Q: What does TM give for Ba1 Nb2 O6 Ti2 [P4/mmm]?
A: The calculated highest occupied to lowest unoccupied eigenvalue gap is 0.000 eV.

Q: What does GAM give for La1 Pd3 S4 [Pm-3n]?
A: The calculated highest occupied to lowest unoccupied eigenvalue gap is 0.000 eV.

Task: estimate the r²SCAN result for the point defect Ga<sub>i</sub> (q = 0) in As2 Ga1 In3 P2 [Fmm2] (32-atom cell).
Answer: calculated highest occupied to lowest unoccupied eigenvalue gap 0.000 eV

Q: What does rev-vdW-DF2 give for As1 Ga4 N3 [Pm]?
A: The calculated highest occupied to lowest unoccupied eigenvalue gap is 0.000 eV.

Q: What does SOGGA give for the point defect Ag<sub>Cd</sub> (site 3 of 4) in Cd4 Hg1 Se6 Zn1 [P3m1] (1 in 16) (remark: doubtful: the moment doesn't fit the electron count, so bands are partly filled on this k-mesh)?
A: The calculated highest occupied to lowest unoccupied eigenvalue gap is 0.000 eV.

Q: What does HSE give for the point defect Pb<sub>Bi</sub> (q = 0) in Bi2 Pb1 S4 [R-3m] (28-atom cell) (remark: doubtful: a missing or small moment may come from starting with too little spin, or none)?
A: The calculated highest occupied to lowest unoccupied eigenvalue gap is 0.000 eV.

Q: What does r²SCAN+SOC give for Hg2 S3 Te1 Zn2 [Pm]?
A: The calculated highest occupied to lowest unoccupied eigenvalue gap is 0.027 eV.

Q: What does HSE06+D3(BJ) give for the point defect Ge<sub>Bi</sub> (6-fold site) in laitakarite (Bi<sub>4</sub>Se<sub>3</sub>) (1 in 16)?
A: The calculated highest occupied to lowest unoccupied eigenvalue gap is 0.000 eV.